Q: What does HSE give for wurtzite GaN co-doped with Mg (16.7% of cation sites) and Nb (8.33% of cation sites) (unstressed, disorder represented by a single Ga<sub>36</sub>Mg<sub>8</sub>Nb<sub>4</sub>N<sub>48</sub> quasirandom cell) (remark: not checked against measurements)?
A: The unit-cell parameter a is 3.239 Å and the c is 5.207 Å.